First-principles data

## BaAgAsS3 in C2/m
r²SCAN+rVV10 results
mean Bader charge on silver atoms: 0.40 e
mean Bader charge on barium atoms: 1.52 e
mean Bader charge on arsenic atoms: 0.75 e
mean Bader charge on sulfur atoms: -0.89 e

## triclinic Cr₂PdNa₂O₈ in P1̄
r2SCAN results
mean Bader charge on sodium atoms: 0.90 e
mean Bader charge on palladium atoms: 1.05 e
mean Bader charge on chromium atoms: 2.19 e
mean Bader charge on oxygen atoms: -0.90 e

## Zr3Fe4Ge4 in Immm
r2SCAN results
mean Bader charge on zirconium atoms: 1.52 e
mean Bader charge on iron atoms: -0.09 e
mean Bader charge on germanium atoms: -1.06 e

## tetragonal NbSc₂Ge₂ in P4/mbm
r2SCAN results
mean Bader charge on scandium atoms: 1.50 e
mean Bader charge on niobium atoms: 0.15 e
mean Bader charge on germanium atoms: -1.57 e